Calculated properties

intermetallic SrNiAuZn2 in Cmcm by DFT (r2SCAN) (remark: doubtful) → electronic DOS in a window of about ±0.2 eV centered on the Fermi energy 0.522 states/eV per atom
ScNb2Mo in Immm by DFT (r2SCAN) → electronic DOS in a window of about ±0.2 eV centered on the Fermi energy 1.236 states/eV per atom, avg. Fermi velocity v_F 3.575 10⁵ m/s, direction-averaged Drude plasma frequency 5.519 eV, direction-averaged ρλ 6.998 10⁻¹⁶ Ω m²
intermetallic ScIrCu6 in Fm-3m by DFT (r2SCAN) → electronic DOS in a window of about ±0.2 eV centered on the Fermi energy 0.447 states/eV per atom
LaPtAlSi2 in I4mm by hybrid DFT (HSE06) → electronic DOS in a window of about ±0.2 eV centered on the Fermi energy 0.274 states/eV per atom